Calculated properties

Formula; Space group; experimental value; Theory; Remark; Net magnetic moment [μB/atom]
tetragonal KO2; I4/mmm; -; r²SCANh; -; 0.33
kagome-staircase nickel orthovanadate; -; -; PBE; -; 0.15
cementite (Fe3C); Pnma; saturation moment per atom = 1.2 μB (cementite, 291 K, average per Fe atom at 18 C); PBEsol; -; 1.22
α-Sm; R-3m; -; MS2; 4f moments left out; 0.00
B2 YRh; Pm-3m; -; r²SCAN+D4; -; 0.00
pyrite-type rhodium diselenide; -; -; r²SCAN+D3; -; 0.00
GdAgGe; No. 189; -; rev-vdW-DF2; -; 2.34
vanadium(III) chloride; No. 148; -; rVV10; -; 0.50
Cu3CdTi4O12; Im-3; -; LDA; in its own antiferromagnetic order; 0.00
pyrochlore KOs₂O₆; -; -; vdW-DF-cx; -; 0.00
B19 TiPd; -; -; optB86b-vdW; -; 0.00
zircon-type yttrium chromate(V); -; -; optB86b-vdW; -; 0.17
Ba₂Cu₃O₄Cl₂; No. 139; -; B3LYP; -; 0.09
europium oxysulfate; No. 15; -; HSEsol; -; 1.33
double perovskite barium nickel tungstate; -; -; revTPSS; in its own antiferromagnetic order; 0.00
Heusler Ru2MnGa; Fm-3m; -; OFR2; in its own antiferromagnetic order; 0.00